{"formula": "HfO₂ (amorphous)", "case": "reaction Hf-O + NH3 → Hf-NH2 + H-O of one molecule with one Hf-O bond, at one 3.55 Å bond picked for a low transition state, with the attacked Hf bonded to 6 O, and the leaving O to 3 Hf at angles of 85°, 95° and 126° to the bond, with the molecule beside it, before it reacts", "xc": "r2SCAN+rVV10", "remark": "a learned potential made the glass; other bonds change too", "Hf–O distance for the scissile bond (attacked to departing atom) [Å]": 3.49, "d(Hf–N) between the attacked atom and the N from the molecule [Å]": 2.43, "N–H distance (N from the molecule, H the transferred atom) [Å]": 1.08, "leaving O–transferred H separation [Å]": 2.54}